Computed values

crystal; symmetry; theory; bulk interlayer spacing [Å]; shortest interatomic distance between layers [Å]
InSn3Se6; P21/m; r2SCAN+rVV10; 11.20; 3.63
monoclinic TiAsTe4; C2/m; r2SCAN+rVV10; 6.22; 3.63
monoclinic MgGeS3; P21/c; r2SCAN+rVV10; 8.52; 3.61
C4H4CdCl2N6; C2/c; r2SCAN+rVV10; 10.23; 2.28
monoclinic Nb2PtSe2S4; C2/m; r2SCAN+rVV10; 6.00; 3.47
monoclinic C8H7CuO2S; Pc; r2SCAN+rVV10; 19.07; 2.22
hexagonal Mg(SH)Cl; P63mc; r2SCAN+rVV10; 5.90; 2.94
orthorhombic NiIr2Se5; Cmcm; r2SCAN+rVV10; 6.13; 3.56
monoclinic C14H11CsO4; C2/c; r2SCAN+rVV10; 14.02; 2.40
orthorhombic Ta2NiS5; Cmcm; r2SCAN+rVV10; 6.11; 3.59
Sr2S; P4/nmm; r2SCAN+rVV10; 11.94; 4.19
monoclinic AgPdS4; C2/m; r2SCAN+rVV10; 6.52; 3.40
orthorhombic Ca3Cu2; Cmc21; r2SCAN+rVV10; 11.10; 3.87
orthorhombic CrGeOS; Amm2; r2SCAN+rVV10; 7.54; 3.17
C8H6CdClN3O3S; P21; r2SCAN+rVV10; 5.91; 2.18
monoclinic Mn2VSe3; P21/m; r2SCAN+rVV10; 5.99; 3.77